Calculated properties

At the r2SCAN+rVV10 level, Ni2·H2O (Cmm2) shows a mean atomic volume of 8.1 Å3/atom.
According to DFT (r2SCAN), Na2MnN2 (Ibam) has a mean atomic volume of 13.0 Å3/atom.
At the r2SCAN+rVV10 level, Zn2ZrTiTe6 (Pm) shows a mean atomic volume of 29.1 Å3/atom.
According to DFT (r2SCAN), La2MnAlSi2 (P-3m1) has a mean atomic volume of 23.3 Å3/atom.
According to r2SCAN+rVV10, Bi7AlO6(BO3)4 (P-3) (no spin) has a mean atomic volume of 14.2 Å3/atom.
According to DFT (r2SCAN), Cs3LiGe4 (Pnma) has a mean atomic volume of 35.5 Å3/atom.
At the DFT (r2SCAN) level, InW3O9 (Cm) (spin polarization neglected) shows a mean atomic volume of 13.9 Å3/atom.
At the DFT (r2SCAN) level, In2Ti4N5 (R-3m) shows a mean atomic volume of 12.2 Å3/atom.
At the DFT (r2SCAN) level, TaMo2N3 (Pmn21) (spin polarization neglected) shows a mean atomic volume of 10.3 Å3/atom.
At the r2SCAN+rVV10 level, KTaO2 (P63/mmc) shows a mean atomic volume of 12.4 Å3/atom.
At the r2SCAN+rVV10 level, MnCuZnP2 (Pmc21) shows a mean atomic volume of 15.5 Å3/atom.
According to r2SCAN+rVV10, CrZr2AsSe4 (C2/m) has a mean atomic volume of 23.0 Å3/atom.
At the r2SCAN+rVV10 level, Sr2PtI2 (P-3m1) shows a mean atomic volume of 37.4 Å3/atom.
According to DFT (r2SCAN), NaN3 (R-3m) has a mean atomic volume of 14.3 Å3/atom.
At the DFT-PBEsol level, Fe4CoBe20Al5 (I-4) shows a mean atomic volume of 8.8 Å3/atom.
According to DFT (r2SCAN), Tl3SnV4O16 (Pmm2) has a mean atomic volume of 12.8 Å3/atom.
According to DFT (r2SCAN), Fe2Se3 (R-3c) has a mean atomic volume of 19.9 Å3/atom.
According to r2SCAN+rVV10, RhPtInSb (Pmn21) has a mean atomic volume of 19.0 Å3/atom.
At the r2SCAN+rVV10 level, Pb3Se4 (C2) shows a mean atomic volume of 29.0 Å3/atom.
According to DFT (r2SCAN), Fe2Ga3Al5 (P21) has a mean atomic volume of 16.1 Å3/atom.
At the r2SCAN+U+rVV10 level, FeRhO2(SO4) (P21/c) shows a mean atomic volume of 10.7 Å3/atom.
At the DFT-PBEsol level, CoPd5Si3 (Amm2) shows a mean atomic volume of 13.5 Å3/atom.
According to r2SCAN+rVV10, H4Si5C2O8 (I-4) has a mean atomic volume of 15.8 Å3/atom.
At the r2SCAN+rVV10 level, V3AlBi (I4/mmm) shows a mean atomic volume of 17.2 Å3/atom.